Computed values

formula & system & method & remark & relaxation volume ΔV_rel of the 0 charge state [Å3] & dE_f/dε for biaxial strain in the (001) plane, tension positive, q = 0 [meV/%] & strain derivative of the defect formation energy for uniaxial stress along [100] (tensile strain positive), charge state 0, minimum over defect orientations [meV/%] & strain derivative of the defect formation energy for uniaxial stress along [100] (tensile strain positive), charge state 0, maximum over defect orientations [meV/%] \\
\hline
4H-SiC & O_i, lowest-energy configuration for each charge state & r²SCAN & not checked against measurements & 10.0 & -53 & -37 & 10 \\